1. rhombohedral cesium lead trifluoride: DFT-HSE06 theoretical least direct gap 4.77 eV, theoretical band gap with spin-orbit coupling 3.75 eV, density 5.78 g/cm³, energy above competing phases -15 meV/atom; vs measured: CsPbF3 (Pm-3m): density = 6 g/cm³
2. hexagonal K5Ba2P3 in P63/mmc, No. 194: r2SCAN+rVV10 volume 33 Å³/atom
3. orthorhombic V2Mn3Si2 in Immm, No. 71: DFT-r2SCAN volume 14 Å³/atom
4. Rb2Hg3Sn2F12 in R-3: r2SCAN+rVV10 net magnetic moment 0.0 μB/atom
5. cubic TlAgTe in F-43m, No. 216: DFT-HSE06 theoretical least direct gap 1.00 eV
6. rhombohedral Cs3AgO in R-3, No. 148: DFT-HSE06 theoretical least direct gap 2.21 eV
7. orthorhombic radium sulfide (RaS) in Cmcm, No. 63: DFT-HSE06 theoretical least direct gap 3.21 eV
8. YPt2Ga2 in I4/mmm, wavelength: 633, thickness: 10: PBE, for the best-conducting or the mean polarisation energy of the lowest plasmon for the best-conducting or the mean polarisation 14.04 eV